Calculated properties

Crystal & Space group & System & Method & Result \\
\hline
PbSnO$_2$ & Pmmn & keeping the BaSnO$_2$ lattice & HSE & computed energy gap 1.34 eV \\
Zr2Co2Ni & Immm & +1.6% biaxial strain in the (001) plane, other dimensions held & r²SCAN & avg. NN distance r$_{NN}$ 2.436 Å; shortest bond length from Co to its first coordination sphere 2.269 Å; maximum first-shell Co–neighbour separation r$_{max}$ 2.843 Å \\
Ba$_3$TiO$_5$ & P$\bar{4}$3m & - & MACE-MPA-0 (machine-learned potential) & lowest Γ-point phonon frequency excluding acoustic modes (imaginary reported as negative) 56.35 1/cm \\
Ru2Ir3Co & Amm2 & +1% uniaxial strain along [100] & SevenNet-0 (machine-learned potential) & average volume per atom 13.9 A^3/atom \\